Calculated properties

first intermediate in the aqueous cleavage of the B-O bond of BF2-OSi(OH)3 (a cluster model of borosilicate glass) by H3PO4 with H3O⁺, 3 further explicit waters, etchant at 1 mol/L, its parts already together, associative path; at this point: adduct / B3LYP-D4/C-PCM / d(B–O) for the bond to the leaving group 1.428 Å